Q: What does r²SCAN give for tetragonal La4Pt3Ga16 (#123)?
A: The electronic density of states at the Fermi level N(E_F) is 0.27 per eV per atom.

Q: What does r²SCAN+rVV10 give for monoclinic AuAsSe (#8)?
A: The electronic density of states at the Fermi level N(E_F) is 0.16 per eV per atom.

Q: What does r²SCAN give for tetragonal MnRh2Al3 (#123)?
A: The electronic density of states at the Fermi level N(E_F) is 0.24 per eV per atom.

Task: estimate the r²SCAN result for orthorhombic BaAu10Sb (#47).
Answer: electronic density of states at the Fermi level N(E_F) 0.34 per eV per atom

Q: What does r²SCAN+rVV10 give for SrNbP (P4/nmm)?
A: The electronic density of states at the Fermi level N(E_F) is 0.24 per eV per atom.

Task: estimate the r²SCAN result for tetragonal MnNi7As2 (#139).
Answer: electronic density of states at the Fermi level N(E_F) 0.62 per eV per atom

Q: What does r²SCAN give for tetragonal Ca2Au4Al3Sn (#115)?
A: The electronic density of states at the Fermi level N(E_F) is 0.38 per eV per atom.

Task: estimate the r²SCAN result for orthorhombic Y3BC3 (#63).
Answer: electronic density of states at the Fermi level N(E_F) 0.092 per eV per atom

Q: What does r²SCAN give for tetragonal SrPdZnSi2 (#119)?
A: The electronic density of states at the Fermi level N(E_F) is 0.30 per eV per atom.

Q: What does r²SCAN+rVV10 give for orthorhombic Ba4ZnBi8 (#25)?
A: The electronic density of states at the Fermi level N(E_F) is 0.32 per eV per atom.

Q: What does r²SCAN+rVV10 give for MoTe2 (C2/m)?
A: The electronic density of states at the Fermi level N(E_F) is 0.24 per eV per atom.

Task: estimate the r²SCAN result for tetragonal RhZn2 (#141).
Answer: electronic density of states at the Fermi level N(E_F) 0.35 per eV per atom